## cubic Laves phase TaCr2
AM05 results
remark: doubtful: it includes the strain energy of another functional's geometry
formation energy per atom: -0.12 eV per atom
measured: formation enthalpy = -27 kJ/mol, or -0.0933 eV/atom (cubic, 298 K)